## Co native oxide surface model: wurtzite CoO(0001), 5.7 OH/nm², all bridging, reaction O-H* + Mo(NMe2)4 → O-Mo(NMe2)3* + HNMe2 (Mo(NMe2)4 = tetrakis(dimethylamido)molybdenum), in-plane cell area 1.40 nm², pressure of the gas 10 Pa
transition-state theory on optB88-vdW//r²SCAN+rVV10 results
remark: r2SCAN+rVV10 missed its lab check on sticking probabilities; a spin crossing wasn't calculated; its electronic state is in doubt; this method nearly closes the oxide's gap
log10 of the backward rate constant (s⁻¹) at 250 °C: 4.6
log10 of the reactive sticking coefficient at 250 °C: 0.0

## amorphous Si3N4 with 4.3 NH2 and 4.3 NH per nm², reaction NH2* + OctPO3H2 → C8H18O3P* + NH3 (OctPO3H2 = octylphosphonic acid), 2.33 nm² cell, gas at 10 Pa
transition-state theory on HSE06-D3(BJ)//r²SCAN+rVV10 results
remark: r2SCAN+rVV10 missed its lab check on sticking probabilities; its edge-sharing tetrahedra may be unusually reactive; one patch of a glass that a learned potential made; other bonds change too; the slab has a lower form; with estimated vibrations
log10 of the backward rate constant (s⁻¹) at 250 °C: 3.9

## SiOCH model surface of methylated a-SiO2 (2.8 Si-CH3/nm², 1.4 OH/nm²), reaction O-H* + IMe → O* and (IMe·H)* (IMe = 1,3-dimethylimidazol-2-ylidene), in-plane cell area 1.45 nm², pressure of the gas 10 Pa
transition-state theory on rev-vdW-DF2//r²SCAN+rVV10 results
remark: this method missed its lab check on sticking probabilities; one patch of a glass that a learned potential made; the slab may have a lower form
log10 of the backward rate constant (s⁻¹) at 250 °C: 12.5
log10 of the forward rate per site in s⁻¹ at 250 °C, ignoring the reverse reaction: 4.4

## amorphous HfO2 slab terminated by 6.7 F per nm², reaction MoF6 → MoF5* + F* (with one of the surface's O pulled off it and onto the Mo in the product's settled form), in-plane cell area 1.19 nm², pressure of the gas 10 Pa
transition-state theory on r²SCAN+rVV10 results
remark: this method missed its lab check on sticking probabilities; one patch of a glass that a learned potential made; the slab has a lower form
log10 of the backward rate constant (s⁻¹) at 250 °C: 4.1

## bare Mo(110) slab, reaction [C6H5N]H* + MoCl5 → [C6H5N]MoCl4* + HCl at a full inhibitor layer of aniline (bound by aniline → C6H6N* + ½ H2; 2.6 per nm²), in-plane cell area 1.54 nm², pressure of the gas 10 Pa
transition-state theory on rev-vdW-DF2//r²SCAN+rVV10 results
remark: not checked against measurements; each molecule is taken to wait as the bound ion; with estimated vibrations
log10 of the backward rate constant (s⁻¹) at 400 °C: 7.1
Arrhenius-form activation energy for release of the gaseous product from the surface at 400 °C: 0.42 eV
400 °C desorption rate constant of the gaseous product, as log10(k/s⁻¹): 12.3
log10 of the reactive sticking coefficient at 400 °C: -3.4

## bare W(110), reaction Mo(MeCp)(CO)2(NO) → O* + C8H7MoNO2* (Mo(MeCp)(CO)2(NO) = dicarbonyl(methylcyclopentadienyl)(nitrosyl)molybdenum) at a full inhibitor layer of acetylacetone (enol) (bound by Hacac → C5H7O2* + ½ H2; 2.7 per nm²), 1.48 nm² cell, gas at 10 Pa
transition-state theory on optB88-vdW//r²SCAN+rVV10 results
remark: not checked against measurements; a spectator ligand has slipped on or left its metal; from a constrained structure, not a true saddle; the top may be a constrained point on the way into the layer; with estimated vibrations
log10 of the backward rate constant (s⁻¹) at 250 °C: -2.7

## bare Ru(0001) slab, reaction Ru(EtCp)2 → C14H17Ru* + H* (by C-H scission; Ru(EtCp)2 = bis(ethylcyclopentadienyl)ruthenium) at a full inhibitor layer of 1,2-ethanedithiol (bound by ethanedithiol → C2H5S2* + ½ H2; 3.2 per nm²), in-plane cell area 1.57 nm², pressure of the gas 10 Pa
transition-state theory on rev-vdW-DF2//r²SCAN+rVV10 results
remark: not checked against measurements; other bonds change too; the inhibitors move aside, over an unknown barrier; with estimated vibrations
log10 of the backward rate constant (s⁻¹) at 250 °C: 10.3

## bare Ir(111) slab, reaction MoO2Cl2 → MoO2Cl* + Cl*, in-plane cell area 1.02 nm², pressure of the gas 10 Pa
transition-state theory on r²SCAN+rVV10 results
remark: this method missed its lab check on sticking probabilities; a higher saddle may lie on the way
log10 of the backward rate constant (s⁻¹) at 250 °C: 10.6